Calculated properties

Compound  Symmetry  System  Functional  Remark  Result
GaAlO3  Cm  -  r2SCAN meta-GGA  -  lattice constant a 15.95 Å; b 3.067 Å; unit-cell edge length c 6.129 Å
YPt₅Al₂(100)  #139  6.1 Å film  HSE06 hybrid DFT  doubtful  density of states N(E) averaged over approximately E_F ± 0.2 eV 0.252 states/eV per atom